First-principles data

When a (1 0 0) slab of tetragonal WMo8 [I4/mmm] (thickness t = 9.4 Å) is calculated with r2SCAN, the calculated band gap is 0.0 eV.
We ran GAM on monoclinic Mg4ZnCdO6 [C2] and found that its cell volume per atom is 11 Å3/atom.
We ran r2SCAN on tetragonal WNi6Ga [P4/mmm] and found that its mean density of states in a window of roughly ±0.4 eV centred on EF is 0.708 states/eV per atom.
When a Mg_Ge center in argutite (GeO2) (1 out of 8) is calculated with r²SCAN+D3(BJ), the substitutional energy is 2.1 eV.
We ran HSE06 on Ba2CuSi2O7 [P-421m] and found that its E_form is -2.7 eV atom⁻¹.
We ran N12 on a (1 0 0) slab of tetragonal SrAu2Al2 [P4/nmm] (thickness t = 8.9 Å) and found that its mean density of states in a window of roughly ±0.2 eV centred on EF is 0.493 states/eV per atom.
When Be2Ge2PSb3 [C2] is calculated with r2SCAN, the cell volume per atom is 23 Å3/atom.
When a Mn_Li center in cation-ordered rocksalt Li3NbO4 (1 out of 12) is calculated with r2SCAN, the M_tot per cell is 4 Bohr magnetons and the maximum local spin moment is 4.214 Bohr magnetons.
We ran LDA on a (0 1 0) slab of orthorhombic Hf3Mo2Pd [Cmmm] (thickness t = 20.6 Å) and found that its calculated band gap is 0.0 eV.
We ran HSE06 on a (10-10) slab of hexagonal ScTiIr [P-62m] (thickness t = 15.0 Å) (remark: doubtful: it includes the strain energy of another functional's geometry) and found that its surface energy σ is 2.1 J m⁻².
We ran r2SCAN on monoclinic Na2LaSbS4 [P2/m] and found that its cell volume per atom is 24 Å3/atom.
When a Si_Al center (site 2 of 2) in tetragonal NbPt12Al3 [P4/mmm] (1 out of 6) is calculated with HSE06, the substitutional energy is 1.4 eV.
We ran vdW-DF-C09 on orthorhombic Ca3MgLa2Pt4 [C222] and found that its mean density of states in a window of roughly ±0.4 eV centred on EF is 0.594 states/eV per atom.
When tetragonal Cs2CuAuCl6 [I4/mmm] is calculated with r2SCAN, the strong-absorption onset (α = 10 μm⁻¹) is 0.590 eV, the refractive index at a wavelength of 589 nm is 0.978, the refractive index at a wavelength of 193 nm is 1.819 and the optical extinction coefficient at a wavelength of 193 nm is 0.200.
We ran r2SCAN on monoclinic YZr2Zn9 [C2/m] and found that its mean density of states in a window of roughly ±0.4 eV centred on EF is 0.627 states/eV per atom.
We ran SOGGA on the (001) surface of Co3PtNi2 [I41/amd] (5.3 Å film) and found that its mean density of states in a window of roughly ±0.2 eV centred on EF is 1.607 states/eV per atom, its spin polarization near EF is -76.57 % and its maximum local spin moment is 1.963 Bohr magnetons.